DFT results

When a wurtzite-type AlN(0001) capacitor with Ti-terminated TiN(111) electrodes at zero bias (8 cation planes thick, rock-salt TiN strained to fit the film, abrupt single-domain model, with 1/3 N removed for each outermost cation at its top interface, polarized toward the top interface) is calculated with PBEsol with a finer k-mesh on r2SCAN+rVV10 geometries (remark: not checked against measurements; includes any change in the interface's reconstruction), the energy change from the stoichiometric interface (relative to N2 at 0 K, uncorrected) is 3.68 eV per N removed.